Computed values

HSE06 run on gamma-Ge3N4 in Fd-3m, -1.5% uniaxial strain along [111] finished: calculated energy band gap = 3.3 eV
HSE06 run on trigonal InAl₃As₃Sb in #156 finished: calculated energy band gap = 1.1 eV
HSE06 run on monoclinic NaO₃ in #4, +1% uniaxial strain along [001] (remark: doubtful: it relaxed to a cell whose proportions differ from the given one's by over 8%) finished: calculated energy band gap = 0.0 eV
PBEsol run on NaLi2YP2 in P-3m1 finished: calculated energy band gap = 0.4 eV
HSE06 run on triclinic LiSrCuClF₅ in #1 finished: calculated energy band gap = 2.6 eV
HISS run on monoclinic MnCo₃Ni in #8 (remark: doubtful: the cell isn't fully relaxed) finished: calculated energy band gap = 0.0 eV
PBEsol0 run on cubic BaCaAuP in #216 finished: calculated energy band gap = 1.4 eV
HSE06+D3(BJ) run on Ti4AsPS4 in P2/m finished: calculated energy band gap = 0.0 eV
r2SCAN run on rhombohedral La₆BiSe₁₂ in #148 finished: calculated energy band gap = 0.0 eV
HSE06+D3(BJ) run on Lu2CCl2 in R-3m, at 1.5 GPa finished: calculated energy band gap = 1.7 eV
WC run on rock-salt LiF, +1.6% biaxial strain in the (110) plane finished: calculated energy band gap = 8.8 eV [experimental value: unstrained LiF (Fm-3m): band gap = 14.2 eV (single crystal, direct)]
HSE06+D3(BJ) run on monoclinic Y₂In₂Se₃S₃ in #8 finished: calculated energy band gap = 1.8 eV
HSE06 run on orthorhombic CsK₄ClI₄ in #71 finished: calculated energy band gap = 4.8 eV
DD-RSH-CAM run on SiC3O8 in C2 finished: calculated energy band gap = 11.6 eV
HSE06 run on trigonal RbKZn₂As₂ in #164, on the lattice of RbKZn2P2 finished: calculated energy band gap = 1.2 eV
LDA run on triclinic MgZnCdSe₃ in #1 finished: calculated energy band gap = 1.2 eV
HSE06 run on monoclinic ZrTi₃Si₄ in #8, +1% uniaxial strain along [100] finished: calculated energy band gap = 0.0 eV
evGW0@r2SCAN run on rhombohedral Ba₂PtSe in #166 finished: calculated energy band gap = 2.4 eV
HSE06 run on triclinic Mg₂AsP₇ in #1, +2% biaxial strain in the (001) plane, other dimensions held finished: calculated energy band gap = 1.2 eV
B3PW91 run on NiAs-type BaO in #194, +1% biaxial strain in the (10-10) plane finished: calculated energy band gap = 4.2 eV [experimental value: unstrained BaO (Fm-3m): band gap = 4.2 eV (single crystal)]
HSE06 run on monoclinic Hg₃Zn₃Se₄Te₂ in #8, at 2 GPa finished: calculated energy band gap = 0.9 eV
HISS run on tetragonal Ba₄GeP in #123, +5.4% shear strain between [110] and [001] finished: calculated energy band gap = 0.0 eV
DD-RSH-CAM run on orthorhombic Al₄CSO₃ in #36 finished: calculated energy band gap = 6.3 eV
HSE06 run on rhombohedral LaCu in #166, on the lattice of SrCu finished: calculated energy band gap = 0.0 eV
LDA run on orthorhombic Al₂PSb in #26, +1% biaxial strain in the (001) plane, other dimensions held finished: calculated energy band gap = 0.8 eV
PBEsol run on AlNbO4 in F-43m finished: calculated energy band gap = 4.9 eV
HSE06 run on trigonal Ta₂Ti₃C₂N₃ in #156 finished: calculated energy band gap = 0.0 eV
HSE06 run on hexagonal BaSbSi in #187 finished: calculated energy band gap = 0.0 eV
AM05 run on rhombohedral BaAs₂B₂O₇ in #155, on the lattice of BaSb2B2O7 finished: calculated energy band gap = 4.0 eV
HISS run on cubic Ag₄Cu₄BiSb₃ in #215 finished: calculated energy band gap = 0.0 eV
HSE06+D3(BJ) run on W2Mo2S7Se in P3m1, +1.5% biaxial strain in the (0001) plane finished: calculated energy band gap = 0.8 eV
mBEEF run on HfV2WO10 in P4 finished: calculated energy band gap = 1.4 eV